Computed values

formula & symmetry & system & functional & result & experiment \\
\hline
LaAlGe2 & P-3m1 & - & DFT (r2SCAN) & E_f -0.62 eV per atom & - \\
Ca₂BeN₂ & I4/mmm, No. 139 & - & Boltzmann equation in the hybrid HSE06 & relative coherence contribution to the lattice thermal conductivity at room temperature (BTE, HSE06) 1.22 %; ratio of κL along the most conductive direction to that along the least conductive at room temperature (Boltzmann transport, HSE06) 1.42; κL along the lowest-κ direction at room temperature (HSE06, BTE) 11.00 W m-1 K-1; mean relative phonon linewidth at room temperature (BTE, HSE06) 1.27 %; average lattice thermal conductivity at room temperature (HSE06) 14.05 W m-1 K-1 & - \\
AgSbTeO6 & P-31c & - & strained cells' levels (r2SCAN, without spin-orbit coupling) & deformation potential constant E1 for electrons 5.5 eV & - \\
CsGeTaS₅ & P1̄, No. 2 & - & TASK & TASK-calculated energy separation between the lowest direct gap and the fundamental gap 0.00 eV & - \\
Mg₄Al₃ & P6/mmm, No. 191 & - & r2SCAN+rVV10 & crystal density 2.13 g/cm3; energy relative to competing phases 40 meV atom⁻¹; cohesive energy 2.62 eV per atom; density of states at the Fermi level 0.43 per eV per atom & Mg4Al3 (phase not stated): density 2.15 g/cm³ \\
Na₂LiMn(CO₃)(PO₄) & P1, No. 1 & - & r2SCAN+U, with HSE06's ε∞ & static εr 7.4 & - \\
hexagonal cadmium(II) selenide & - & - & DFT (r2SCAN) & largest principal value of the r2SCAN BTE lattice thermal conductivity tensor at room temperature 7.44 W m-1 K-1 & - \\
Cu₂GaBS₄ & I4̄, No. 82 & (110) face & DFT (r2SCAN) & γ_surf 0.48 J m-2 & - \\
Fe₂Sc₄O₉ & P3̄c1, No. 165 & - & r2SCAN+U & volume 11.2 Å^3/atom & - \\
GaAlN₂ & P3m1, No. 156 & - & DFT (r2SCAN) & calculated band gap 3.38 eV & - \\
La₃Pd₂Sn₃ & Cmcm, No. 63 & (010) face & DFT (r2SCAN) & γ_surf 0.73 J m-2 & - \\
In₃AlN₄ & Cm, No. 8 & - & r2SCANh & volume 14.1 Å^3/atom & - \\